{"formula": "GaRuU", "sg": "P31m, No. 157", "case": "neutral V_Ga, 27-atom supercell", "xc": "r2SCAN", "remark": "doubtful", "M_tot per cell [Bohr magnetons]": 15.53}
{"formula": "Hf₅In₂Nb", "sg": "C2/m, No. 12", "case": "Mg_In, 1-in-8 replacement", "xc": "HSE06", "remark": "doubtful: it includes the strain energy of another functional's geometry", "substitutional energy [eV]": 0.61}
{"formula": "FeHf₂Mn₃", "sg": "P6₃/mmc, No. 194", "case": "(101̄0) facet, d_slab = 4.2 Å", "xc": "vdW-DF2", "remark": "doubtful: it includes the strain energy of another functional's geometry", "surface energy [J/m2]": 2.00}
{"formula": "ordered In₀.₅Ga₀.₅S₀.₅Se₀.₅", "sg": "P3m1, No. 156", "xc": "HISS", "calculated minimum direct band gap [eV]": 1.873, "hole effective mass (harmonic mean over directions) [mₑ]": 0.447}
{"formula": "Ga₂LaSc", "sg": "Fm3̄m, No. 225", "case": "(110) facet, d_slab = 12.5 Å", "xc": "HISS", "work function Φ [eV]": 3.59}
{"formula": "S₇Y₈", "sg": "I4/mmm, No. 139", "case": "neutral V_S (site 3 of 3), 30-atom supercell, S-rich conditions", "xc": "r2SCAN+SOC", "remark": "doubtful: it includes the strain energy of another functional's geometry", "ΔE_f [eV]": 4.53}
{"formula": "AuInPd", "sg": "R3̄m, No. 166", "case": "(112̄0) facet, d_slab = 4.4 Å", "xc": "r2SCAN", "work function Φ [eV]": 4.47}
{"formula": "Au₂BaCaMg", "sg": "I4̄m2, No. 119", "case": "neutral V_Au, 25-atom supercell", "xc": "r2SCAN+SOC", "D(E) averaged from about 0.4 eV below to about 0.4 eV above E_F [states/eV per atom]": 0.604}
{"formula": "orthorhombic B₂Ru", "case": "Nb_Ru, 1-in-8 replacement", "xc": "r2SCAN+SOC", "D(E) averaged from about 0.4 eV below to about 0.4 eV above E_F [states/eV per atom]": 0.196}
{"formula": "GaPRb", "sg": "C2/m, No. 12", "xc": "r2SCAN+SOC", "calculated minimum direct band gap [eV]": 1.201}
{"formula": "WCrB", "sg": "Immm", "case": "(100) surface, 7.6 Å film", "xc": "HSE06", "D(E) averaged from about 0.2 eV below to about 0.2 eV above E_F [states/eV per atom]": 0.377}
{"formula": "NbS₆V₂", "sg": "Cm, No. 8", "xc": "PBEsol", "remark": "doubtful: it includes the strain energy of another functional's geometry", "alloy formation enthalpy from the R3m parent compounds NbS₂ and VS₂ [meV/atom]": 14.22}
{"formula": "HfTa5C5", "sg": "C2/m", "xc": "optB88-vdW", "D(E) averaged from about 0.4 eV below to about 0.4 eV above E_F [states/eV per atom]": 0.332}
{"formula": "Au₄LaMgZn₂", "sg": "R3̄m, No. 166", "xc": "LDA", "D(E) averaged from about 0.4 eV below to about 0.4 eV above E_F [states/eV per atom]": 0.421}
{"formula": "Hf4MoPd", "sg": "P4/mmm", "case": "(110) surface, 9.4 Å film", "xc": "rev-vdW-DF2", "work function Φ [eV]": 4.43}
{"formula": "PdSrTe₃Zr", "sg": "P2₁/m, No. 11", "case": "Fe_Pd, 1-in-4 replacement", "xc": "r2SCAN", "a-axis lattice constant [Å]": 8.228, "b-axis lattice constant [Å]": 4.176, "lattice parameter c [Å]": 10.42, "mean dopant-site bond length (CN = 8) [Å]": 2.893, "relative variation of the volume per atom [%]": 0.193}